## Sc3ZnAl3Ge2 (P31m), neutral Sc interstitial, 27-atom cell
EV93 results
electronic DOS in a window of about ±0.4 eV centered on the Fermi energy: 0.527 states/eV per atom